We ran LAK on r²SCAN geometries on an In atom (bonded to 4 O and 1 H; to 6 O without the defect; 1.95 Å from the defect) at an O vacancy holding two H (charge 0; as two H on metals; the missing O was bonded to 3 In and 1 Zn; nearest metals In at 2.1 Å, In at 2.3 Å, Zn at 2.3 Å, In at 2.4 Å and Zn at 2.9 Å) in InGaZnO₄ with an amorphous structure (remark: such values missed their lab check, which had only other elements; a learned potential made the glass; includes a lasting rearrangement of the glass) and found that its ¹¹⁵In NMR quadrupolar coupling parameter C_Q is -205 MHz.

When an In atom (bonded to 5 O; 2.59 Å from the defect) at an O vacancy holding one H (charge +1; as H on metal; the missing O was bonded to 2 In and 1 Ga; nearest metals Ga at 1.6 Å, In at 2.2 Å, In at 2.6 Å, In at 3.2 Å and In at 3.6 Å) in amorphous phase of In-Ga-Zn-O with 3:1:1 cation stoichiometry is calculated with HSE06 on r²SCAN geometries (remark: such values missed their lab check, which had only other elements; a learned potential made the glass), the ¹¹⁵In NMR quadrupolar coupling parameter C_Q is 352 MHz.

We ran r2SCAN on an In atom (bonded to 5 O; to 6 O without the defect; 2.33 Å from the defect) at an O vacancy (charge 0; the missing O was bonded to 3 In; nearest metals In at 2.0 Å, In at 2.1 Å, In at 2.3 Å, In at 2.9 Å and Zn at 3.2 Å) in amorphous phase of In-Ga-Zn-O with 10:1:1 cation stoichiometry (remark: such values missed their lab check, which had only other elements; a learned potential made the glass; it may ionize in a larger cell) and found that its ¹¹⁵In NMR quadrupolar coupling parameter C_Q is -223 MHz and its EFG asymmetry parameter η is 0.55.

We ran r2SCAN on an In atom (bonded to 6 O at 2.13 to 2.36 Å) in a-InZnO (In:Zn = 1:1) (no defects, quench #2) (remark: such values missed their lab check, which had only other elements; a learned potential made the glass) and found that its ¹¹⁵In NMR quadrupolar coupling parameter C_Q is -205 MHz and its EFG asymmetry parameter η is 0.26.

When an In atom (with a share of the trapped electrons; neighbours O at 2.18, 2.19, 2.20 and 2.30 Å; nearest metal In at 3.03 Å; 1.41 Å from the defect) at an O vacancy holding one H (charge -1; as H on metal; the missing O was bonded to 1 In, 1 Ga and 2 Zn; nearest metals In at 1.4 Å, In at 2.1 Å, In at 2.1 Å, Zn at 3.0 Å and Ga at 3.4 Å) in amorphous In-Ga-Zn oxide (In:Ga:Zn = 4:2:3) is calculated with r2SCAN (remark: such values missed their lab check, which had only other elements; a learned potential made the glass; metals trap two of the electrons, and in HSE06 such forms are almost never as stable as charge +1; the sign means little, as η is near 1), the ¹¹⁵In NMR quadrupolar coupling parameter C_Q is -117 MHz and the EFG asymmetry parameter η is 0.96.

We ran LAK on r²SCAN geometries on an In atom (bonded to 6 O; 3.95 Å from the defect) at an O vacancy (charge +2; the missing O was bonded to 3 In; nearest metals In at 2.3 Å, In at 2.4 Å, In at 2.5 Å, In at 2.8 Å and Ga at 3.7 Å) in a-InGaO (In:Ga = 3:1) (remark: such values missed their lab check, which had only other elements; a learned potential made the glass; the sign means little, as η is near 1) and found that its ¹¹⁵In NMR quadrupolar coupling parameter C_Q is -104 MHz.

We ran r2SCAN on an In atom (bonded to 5 O at 2.05 to 2.20 Å) in In₂O₃ with an amorphous structure (no defects, quench #3) (remark: such values missed their lab check, which had only other elements; a learned potential made the glass) and found that its ¹¹⁵In NMR quadrupolar coupling parameter C_Q is -185 MHz and its EFG asymmetry parameter η is 0.56.

We ran r2SCAN on an In atom (bonded to 4 O at 2.06 to 2.16 Å) in a-InZnO (In:Zn = 2:1) (no defects, quench #1) (remark: such values missed their lab check, which had only other elements; a learned potential made the glass) and found that its ¹¹⁵In NMR quadrupolar coupling parameter C_Q is -344 MHz and its EFG asymmetry parameter η is 0.43.

When an In atom (bonded to 6 O; 2.70 Å from the defect) at interstitial H (charge +1; as a hydroxyl; nearest metals Ga at 2.4 Å, In at 2.7 Å, Ga at 3.0 Å, Ga at 3.0 Å and In at 3.1 Å) in a-InGaO (In:Ga = 1:1) is calculated with HSE06 on r²SCAN geometries (remark: such values missed their lab check, which had only other elements; a learned potential made the glass), the ¹¹⁵In NMR quadrupolar coupling parameter C_Q is -219 MHz.